Simulation summary

PBEsol ΔSCF on r2SCAN+rVV10 geometries predicts that a surface Ru atom (bonded to H and 9 Ru, and to C of the adsorbate; 1.2 Å below the adsorbate-free surface's top heavy atom) beside intact adsorbed Ru(EtCp)2 on Ru(0001) surface with a 1/4 ML p(2×2) oxygen adlayer in hcp hollow sites (θ = 0.99 nm⁻²) (remark: its lab check passed, but had no case like this) has a Ru 3d5/2 binding energy (referenced to the Fermi level, calibrated to one measured line) of 279.66 eV and a Ru 3d5/2 binding energy shift relative to the substrate peak of -0.34 eV.